DFT results

[r2SCAN] cubic Ca3InH (Pm-3m): crystal density = 3.18 g/cm³, DOS at EF = 0.47 per eV per atom
[r2SCAN] trigonal Ca2YH2F5 (P3m1): crystal density = 3.69 g/cm³, energy relative to competing phases = 74 meV atom⁻¹, cohesive energy = 5.00 eV per atom
[r2SCAN+rVV10] orthorhombic CsKSnClF3 (Pnma): crystal density = 4.06 g/cm³, cohesive energy = 3.90 eV per atom
[r2SCAN+rVV10] hexagonal SrIrPH (P-6m2): crystal density = 8.33 g/cm³, cohesive energy = 4.52 eV per atom, DOS at EF = 0.591 per eV per atom
[r2SCAN] rhombohedral Li2ScIO6 (R3): crystal density = 4.49 g/cm³, cohesive energy = 4.42 eV per atom
[r2SCAN] In2Ga4O9 (P-3c1): crystal density = 6.77 g/cm³, cohesive energy = 4.71 eV per atom
[r2SCAN] monoclinic Pt2PbBi3 (Pm): crystal density = 12.73 g/cm³, energy relative to competing phases = -2 meV atom⁻¹, cohesive energy = 3.77 eV per atom, DOS at EF = 0.32 per eV per atom
[r2SCAN+rVV10] trigonal Na2TlNb3O9 (P3c1): crystal density = 5.91 g/cm³, energy relative to competing phases = 41 meV atom⁻¹, cohesive energy = 5.97 eV per atom
[r2SCAN+rVV10] tetragonal hafnium(IV) sulfide (HfS2) (I41/amd): crystal density = 5.83 g/cm³, energy relative to competing phases = 118 meV atom⁻¹, cohesive energy = 5.97 eV per atom [experiment: HfS2 (P-3m1): density = 6.03 g/cm³]
[r2SCAN] ordoñezite (zinc antimonate): crystal density = 6.60 g/cm³, energy relative to competing phases = -117 meV atom⁻¹, cohesive energy = 4.23 eV per atom [experiment: density = 6.635 g/cm³ (ordoñezite)]
[r2SCAN] beta-TiPt: crystal density = 12.77 g/cm³, energy relative to competing phases = 171 meV atom⁻¹, cohesive energy = 6.00 eV per atom, DOS at EF = 1.25 per eV per atom
[r2SCAN+rVV10] cubic Mg2PtZn (Fm-3m): crystal density = 8.06 g/cm³, energy relative to competing phases = 65 meV atom⁻¹, cohesive energy = 3.38 eV per atom, DOS at EF = 0.27 per eV per atom
[r2SCAN] cubic ScMo2 (Fd-3m): crystal density = 7.24 g/cm³, energy relative to competing phases = 22 meV atom⁻¹, cohesive energy = 5.07 eV per atom, DOS at EF = 1.01 per eV per atom
[r2SCAN] orthorhombic HfOBr2 (Immm): crystal density = 5.71 g/cm³, energy relative to competing phases = 160 meV atom⁻¹, cohesive energy = 5.23 eV per atom
[r2SCAN+rVV10] tetragonal BaPdBi2 (P4/nmm): crystal density = 8.78 g/cm³, energy relative to competing phases = 91 meV atom⁻¹, cohesive energy = 3.61 eV per atom, DOS at EF = 0.63 per eV per atom
[rev-vdW-DF2] tetragonal AcSbTe (P4/nmm): crystal density = 7.85 g/cm³, energy relative to competing phases = -103 meV atom⁻¹, DOS at EF = 0.25 per eV per atom
[PBE] orthorhombic TiMo (Imma): crystal density = 7.42 g/cm³, energy relative to competing phases = -29 meV atom⁻¹, cohesive energy = 5.92 eV per atom, DOS at EF = 1.22 per eV per atom
[r2SCAN] rhombohedral Ti2Ta2CN3 (R-3m): crystal density = 10.36 g/cm³, energy relative to competing phases = 73 meV atom⁻¹, cohesive energy = 7.32 eV per atom, DOS at EF = 0.35 per eV per atom
[r2SCAN] tetragonal RuZn3 (I4/mmm): crystal density = 9.14 g/cm³, energy relative to competing phases = -31 meV atom⁻¹, cohesive energy = 2.85 eV per atom, DOS at EF = 0.20 per eV per atom
[r2SCAN+D4] paraelectric SbSI (Pnma): crystal density = 5.08 g/cm³, energy relative to competing phases = -33 meV atom⁻¹ [experiment: density = 5.33 g/cm³ (308 K, X-ray)]
[r2SCAN+rVV10] orthorhombic CoSCl (Pmmn): crystal density = 3.97 g/cm³, energy relative to competing phases = 83 meV atom⁻¹, cohesive energy = 3.83 eV per atom
[r2SCAN+rVV10] tetragonal Nb4NiB (P4/mcc): crystal density = 8.41 g/cm³, energy relative to competing phases = 55 meV atom⁻¹, cohesive energy = 6.72 eV per atom, DOS at EF = 0.53 per eV per atom
[r2SCAN+rVV10] PdPS (Pbcn): crystal density = 5.18 g/cm³, energy relative to competing phases = -60 meV atom⁻¹, cohesive energy = 4.20 eV per atom [experiment: density = 5.23 g/cm³ (PdPS type, 298 K, X-ray density)]
[r2SCAN] orthorhombic YFeCo (Imma): crystal density = 7.00 g/cm³, energy relative to competing phases = 72 meV atom⁻¹, cohesive energy = 4.58 eV per atom, DOS at EF = 0.51 per eV per atom